DFT results

| formula | space group | system | method | remark | result |
|---|---|---|---|---|---|
| a-SiO2 (4.1 OH/nm²) | - | reaction [C2H3O2]* + Ru(EtCp)2 → EtCp* + [C2H3O2]Ru(EtCp) (Ru(EtCp)2 = bis(ethylcyclopentadienyl)ruthenium) at a full inhibitor layer of acetic acid (bound by AcOH + OH* → C2H3O2* + H2O; 3.4 per nm²), less one molecule per cell,, in-plane cell area 1.45 nm², pressure of the gas 10 Pa | transition-state theory on optB88-vdW//r2SCAN+rVV10 | not checked against measurements; from a constrained structure, not a true saddle; one patch of a glass that a learned potential made; the slab has a lower form; with estimated vibrations | log10 of the net rate per site in s⁻¹, ignoring competing reactions (150 °C) -26.8; log10 of the net rate per site in s⁻¹, ignoring competing reactions (250 °C) -21.9; log10 of the net rate per site in s⁻¹, ignoring competing reactions (350 °C) -18.9 |
| F_i in a supercell of a-HfO2 between TiN(001) electrode slabs with an added 5.2 O per nm² | - | 8.8 Å from the outermost electrode plane at interface 1, in a-HfO2, 8.6×10¹³ cm⁻² | HSE | one site in one model; only one void was searched; not checked against measurements | formation energy at the electrode's Fermi level (against F2 molecules) -3.06 eV |
| reaction Mo((CH3)3CN)2(N(CH3)2)(NH)* → Mo((CH3)3CN)2(N(CH3)2)N* + H* on Mo/N-terminated β-Mo2N(001) | - | - | r2SCAN+rVV10//rev-vdW-DF2 | this method puts whole depositions too far uphill; the program warned about an electronic state | reaction energy (each species adsorbed separately) 0.12 eV |
| copper | No. 225 | free-standing 0.75 nm diameter [100] nanowire, 14-atom repeat unit | r²SCAN | - | share of the bulk's bonds lost in the ideal cut (bonds of up to 3.03 Å) 33 %; share of undercoordinated atoms in the ideal cut 86 % |
| a single Rh adatom on TiN(111), with a full layer of F in the places of the next N | - | including any reaction with the surface | GGA-PBEsol | the same calculation in r2SCAN+rVV10 missed its lab check; it reacts with the surface, and a lower structure may well be missing; an idealized termination | binding energy against the free atom (positive if bound) 3.04 eV |
| vanadium trialuminide | No. 139 | (213) surface, outer planes as cut: V/Al/Al/Al at depths of 0.0/0.4/0.7/1.1 Å, axes: 3.8 × 3.8 × 8.3 Å | optB88-vdW//rev-vdW-DF2 | not checked against measurements | surface energy (at mid-range chemical potentials) 2.2 J/m² |
| the transition state of the gas-phase reaction MoH2Cp2 + Si(NH2)4 → MoH(NH2)Cp2 + SiH(NH2)3 | - | singlet path; second reactant: a molecular model of an amino group; surface modeled: silicon nitride | ωB97X-D3(BJ) | - | magnitude of the imaginary frequency 237 cm-1; Mo-Si distance (additional bond between the two reactants) 3.18 Å; Mo-Si Mayer bond order (additional bond between the two reactants) 0.15; total Hirshfeld charge on the first reactant's atoms 0.16 e |
| NiAl | Pm-3m | Mn migration by the vacancy mechanism, on Ni's site, paired with a vacancy of Ni | r²SCAN | not checked against measurements; an upper bound; activation energies built on it missed their lab check | migration barrier (in all three dimensions) 2.87 eV; top of the highest hop in which the guest moves (above the lowest guest-vacancy pair) 1.95 eV |
| a-InGaZnO (In:Ga:Zn = 4:1:1) | - | In atom (bonded to 5 O at 2.08 to 2.19 Å), melt-quench model no. 4, without defects | HSE06 on r2SCAN geometries | such values missed their lab check, which had only other elements; a learned potential made the glass | quadrupole coupling C_Q of ¹¹⁵In 122 MHz |
| gas-phase dissociative ionization e⁻ + In(NHMe)3 → In(NHMe)2⁺ + NHMe + 2 e⁻ | - | - | r2SCAN-D4//ωB97X-D3(BJ) | not checked against measurements | thermochemical threshold energy at 0 K 8.87 eV |
| β-trisilicon tetranitride | - | titanium-hydrogen pair (Ti(Si)–H(i)), charge -2, spin 1/2, about Cs symmetry, nucleus: Ti with 1 H at 1.78 Å and 4 N at 1.93 to 2.07 Å, part of the defect and with the most spin | r2SCAN on HSE06 geometries | transition-metal guests' couplings missed their lab check; the orbital term is left out, and may be large; in a test radical the isotropic part was over 25% off the all-electron value | axial ⁴⁷Ti hyperfine coupling b (A∥ = a + 2b) 13.9 MHz |
| aluminum replacing hafnium paired with a vacancy of oxygen at the 180-degree domain wall on (100) in polar orthorhombic (Pca21) Hf0.5Zr0.5O2 | - | cation-ordered with planes alternating along c, tetragonal motif reversed, polar layers in registry, wall area per complex 51 Å², charge state +1, constituents at (0, 0, 0) and (0.25, -0.25, -0.25) in the nonpolar reference structure, 3-fold site on the O sublattice | HSE06 on r2SCAN+rVV10 geometries | not checked against measurements; the defect partly reverses its neighbours; the defect changes its form as the wall passes; a layer can be half reversed, so the wall's places are only nominal; the wall slides freely from some places; the wall is held partway through a step, so it depends on the defects' spacing; uncorrected for its images' field, which can attract the wall | binding energy to the wall (positive if they attract) 1.242 eV |
| rutile titanium(IV) oxide | - | oxygen vacancy, net charge +1, electron spin 1/2, roughly Cs local symmetry | DD-PBE0 on HSE06 geometries | the defect's images may have set the spin's place; its structure isn't quite that of the measured centre | net spin on all the O atoms 0.04 electrons; net spin on all the Ti atoms 0.96 electrons |
| germanium | No. 227 | cleavage through a sheet of interstitial H in the (111) plane, 14.31 H nm⁻² = 2 H per 2D primitive cell, cell charge q = 0, layer spacing d = 2.46 Å at the cut, H-bearing surface relaxed after cleavage | r²SCAN | may be a surface state | depth of the highest filled level below the vacuum level (of the face with H) 4.47 eV |
| insertion channel of the gas-phase SiH2 + SiH(CH3)3 reaction leading to CH3SiH2SiH(CH3)CH3 | - | - | ωB97X-D3(BJ) | - | Hirshfeld charge on the less positive Si at the reaction site in the product 0.21 e; Hirshfeld charge on the more positive Si at the reaction site in the product 0.26 e |
| sinoite (disilicon dinitride oxide) | - | fluorine-vacancy pair (F(O)–V(Si)), charge -1, spin 1, about C1 symmetry, nucleus: O with 2 Si at 1.62 to 1.63 Å, 5.27 Å from the atom with the most spin | DD-PBE0 on HSE06 geometries | - | isotropic ¹⁷O hyperfine coupling a -1.96 MHz; axial ¹⁷O hyperfine coupling b (A∥ = a + 2b) -1.16 MHz; quadrupole coupling eQVzz/h of ¹⁷O -5.36 MHz; net spin on the atom (in its Voronoi cell) 0.011 electrons |
| bare (0001) face of ruthenium | - | reaction [C6H5N]H* + Ta(NMe2)5 → [C6H5N]Ta(NMe2)4* + HNMe2 (Ta(NMe2)5 = pentakis(dimethylamido)tantalum) at a full inhibitor layer of aniline (bound by aniline → C6H6N* + ½ H2; 1.9 per nm²), in-plane cell area 1.57 nm², pressure of the gas 10 Pa | transition-state theory on r2SCAN+rVV10 | not checked against measurements; with estimated vibrations | log10 of the prefactor of the reaction from the adsorbed state in s⁻¹ (250 °C) 9.0; log10 of the rate constant of the reaction from the adsorbed state in s⁻¹ (250 °C) -0.6 |
| low-density amorphous structure of InGaZnO4 at 5.53 grams per cubic centimetre | - | O atom (bonded to 1 In, 1 Ga and 2 Zn at 1.91 to 2.09 Å), melt-quench model no. 4, without defects | r²SCAN | such values missed their lab check; a learned potential made the glass | quadrupole coupling C_Q of ¹⁷O 2.35 MHz; field-gradient asymmetry η 0.29 |
| HNEt2 adsorbed on fluorinated α-Al2O3(0001), with 15.3 bridging F per nm² | - | associative (non-dissociative) adsorption at 0.73 nm⁻² | r2SCAN+rVV10 | - | deformation energy of the surface 0.01 eV; deformation energy of the adsorbate 0.01 eV; interaction energy of the deformed adsorbate and surface -0.43 eV; nonlocal dispersion term of the adsorption energy -0.29 eV |
| gas-phase dissociative ionization e⁻ + Ta(NtBu)(NEt2)3 → Ta(NEt2)3⁺ + NtBu + 2 e⁻ | - | - | r2SCAN-D4//ωB97X-D3(BJ) | not checked against measurements | thermochemical threshold energy at 0 K 10.60 eV |
| AsH3 on clean Mo(110) | - | associative (non-dissociative) adsorption at 0.89 nm⁻² | vdW-DF2 | the same calculation in r2SCAN+rVV10 missed its lab check; at best metastable, as a reacted form is lower in r2SCAN+rVV10 | adsorption energy (negative if bound) -0.64 eV |
| nickel | No. 225 | under (001)[100] shear, all other stress components relaxed | RPBE | not checked against measurements | engineering shear strain at the peak stress 12.2 % |
| otherwise H-terminated Si(110) | - | reaction SiCl3* + H* → SiCl2* + HCl(g) (elimination from an adsorbed fragment; the group's Cl leaves with the other site's H, and its Si atom bonds to that site) at two bonded surface atoms (Ge-SiCl3 and Ge-H), in-plane supercell area of 1.25 nm² | transition-state theory on HSE06-D3(BJ)//r2SCAN+rVV10 with a CCSD(T) cluster correction | not checked against measurements; the saddle may be that of another motion | log10 of the rate constant of crossing the barrier in s⁻¹ (400 °C) -6.7; log10 of the rate constant of crossing the barrier in s⁻¹ (600 °C) -1.9; log10 of the rate constant of crossing the barrier in s⁻¹ (800 °C) 1.2; log10 of the rate constant of crossing the barrier in s⁻¹ (1000 °C) 3.3 |
| amorphous Ga-Zn mixed oxide with a molar Ga-to-Zn ratio of 2:1 | - | Zn atom (neighbours O at 2.03, 2.06, 2.08, 2.11 and 2.26 Å; nearest metal Zn at 2.98 Å), melt-quench model no. 2, without defects | r2SCAN ΔSCF | not checked against measurements; a learned potential made the glass | core-level Zn 2p binding-energy shift (relative to its element's mean in the defect-free film) -0.13 eV |